Calculated properties

According to ωB97M-V/SMD//B3LYP-D4, oxalic acid etching of the Zn-O bond of the Zn(OH)(H$_2$O)$_2$-OGa(OH)$_2$(H$_2$O) cluster (model of an In, Ga, Zn or Sn oxide, e.g. IGZO or ITO) in water (1 M etchant, 3 more waters treated explicitly, bond from the metal to the incoming group forms first) (remark: this method missed its lab check; includes the metal's uptake of water; the metal may hold too few waters; forms with a further bridge, which can be much lower, were left out) has a second-intermediate electronic energy (bond not yet cleaved, incoming non-water group coordinated to the metal, zero at infinitely separated reactants) of -148.0 kJ/mol and an electronic energy of TS3 (Zn-O bond cleavage) relative to the separated reactants of -124.8 kJ/mol.
According to ωB97M-V/SMD//B3LYP-D4, the attack of HF(aq) that breaks the Si–N bond of Si(NHSiH$_3$)$_2$(NH$_2$)-NHSiH$_3$ (a cluster representing silicon nitride) (plus 3 explicit H2O, etchant conc. 1 M, proceeding associatively) (remark: this method missed its lab check) has an electronic energy of the second intermediate (adduct) relative to the isolated reactants of -50.0 kJ/mol and a relative electronic energy of TS3 (H transfer, separated reactants set to zero) of -37.9 kJ/mol.